Calculated properties

crystal & space group & case & functional & remark & result \\
\hline
Ta4WTi & P4/mmm & - & DFT (PBEsol) & - & bulk modulus B 201 GPa \\
Ga2ZnCu2Se5 & No. 8 & - & optPBE-vdW & - & formation energy -0.5 eV atom⁻¹ \\
Ga2CaS2Se2 & No. 66 & - & DFT (r2SCAN) & - & reciprocal of the direction-averaged inverse hole effective mass 0.688 m₀ \\
Al2Pt4TiY & No. 187 & - & DFT (PBEsol) & - & lowest Γ-point phonon frequency excluding acoustic modes (imaginary reported as negative) 55.92 cm-1; phonon-limited basal-plane resistivity at 300 K 26.75 μΩ·cm; e-ph resistivity at 300 K (I ∥ c) 64.66 μΩ·cm; EPC constant λ 0.426; conduction-electron mean free path at 300 K 4.752 nm \\
Sn3Pb6Si & R3m & - & DFT (r2SCAN) & without LO-TO splitting & top zone-centre optical mode 258 cm-1 \\
K2Na2SeTe & P4mm & - & r2SCAN+D3(BJ) & - & V/N 31 Å³ per atom \\
WGe2 & No. 139 & - & SOGGA11 & - & lowest Γ-point phonon frequency excluding acoustic modes (imaginary reported as negative) 147.2 cm-1 \\
Zn3STe2 & No. 44 & - & DFT (r2SCAN) & - & lowest Γ-point phonon frequency excluding acoustic modes (imaginary reported as negative) 57.95 cm-1; mean electronic dielectric constant ε∞ 7.152; zero-frequency electronic refractive index (directional average) 2.674 \\
AlScCO & No. 186 & under uniaxial strain of -1.6% in the [1-100] direction & DFT (PBEsol) & - & strain energy 3.028 meV atom⁻¹; axial stress under uniaxial loading (tensile positive) -5.131 GPa \\
Si2CN4 & No. 41 & under biaxial strain of -1% in the (001) plane & SevenNet-0+D3(BJ) (machine-learned potential) & - & strain energy 2.642 meV atom⁻¹; ⟨σ∥⟩ (tension positive) -2.980 GPa \\
Sb3Ga2As5 & R3m & - & MACE-MPA-0 (machine-learned potential) & - & V/N 30 Å³ per atom \\
GaAl3In2As4P2 & No. 8 & at 1 gigapascals & DD-RSH-CAM & - & calculated direct band gap 1.556 eV \\
Ga3Sc2La & No. 123 & +1.6% biaxial (001) strain at constant perpendicular cell length & DFT (r2SCAN) & without LO-TO splitting & top zone-centre optical mode 221 cm-1 \\
BeKAs & No. 187 & - & DFT (r2SCAN) & - & formation energy -0.5 eV atom⁻¹ \\
SnCdPAs & No. 160 & - & DFT (r2SCAN) & - & formation energy -0.1 eV atom⁻¹ \\
V2Tl & I4/mmm & on the lattice of Nb2Tl & HISS & - & DOS within ~0.2 eV of EF 0.454 states/eV per atom; Fermi-surface average of vF 5.923 10⁵ m/s \\